Calculated properties

We ran DFT-HSE06 on Al$_7$Cu$_6$Pt (P2/m) and found that its mean density of states in a window of roughly ±0.4 eV centred on E$_F$ is 0.206 states/eV per atom.
When NiNb$_3$O$_8$ (Cm) is calculated with rev-vdW-DF2+U, the mean density of states in a window of roughly ±0.4 eV centred on E$_F$ is 0.214 states/eV per atom, the spin polarisation near the Fermi level is -2.27 % and the largest local spin magnetic moment μ$_{spin}$ is 1.766 μB.
We ran SG4 on Ga$_3$B$_4$As$_4$Sb$_3$ (R3m) and found that its mean density of states in a window of roughly ±0.4 eV centred on E$_F$ is 0.326 states/eV per atom.
We ran DFT-r2SCAN on Ir$_2$PtCo$_2$Mn$_3$ (Fmm2) (remark: not the ground state; doubtful: the cells may be in different spin or electronic states, so their differences needn't come from the stated change) and found that its mean density of states in a window of roughly ±0.4 eV centred on E$_F$ is 0.715 states/eV per atom and its largest local spin magnetic moment μ$_{spin}$ is 3.830 μB.
We ran DFT-PBEsol on TaSr$_6$O$_8$ (Fm$\bar{3}$m) ((001) plane strained biaxially by -3%) and found that its mean density of states in a window of roughly ±0.4 eV centred on E$_F$ is 0.297 states/eV per atom, its total energy per atom referenced to zero strain is 18.53 meV atom⁻¹ and its mean in-plane stress σ$_∥$ (positive = tensile) is -6.098 GPa.
We ran DFT-PBEsol on Hf3VFe8 (R3m) (remark: doubtful) and found that its mean density of states in a window of roughly ±0.4 eV centred on E$_F$ is 1.092 states/eV per atom, its spin polarisation near the Fermi level is -16.10 % and its largest local spin magnetic moment μ$_{spin}$ is 1.729 μB.
We ran DFT-PBEsol on AgNiCoSb$_4$ (C2/m) ((010) plane strained biaxially by +1%) and found that its mean density of states in a window of roughly ±0.4 eV centred on E$_F$ is 0.544 states/eV per atom, its total energy per atom referenced to zero strain is 1.208 meV atom⁻¹ and its mean in-plane stress σ$_∥$ (positive = tensile) is 0.954 GPa.
When Al$_2$TaHf$_3$C$_2$ (P$\bar{3}$m1) (P$\bar{3}$m1-ordered, unlike-pair fraction 0%) is calculated with DFT-r2SCAN, the mean density of states in a window of roughly ±0.4 eV centred on E$_F$ is 0.303 states/eV per atom and the relative energy vs. P3m1 ordering is 14.57 meV atom⁻¹.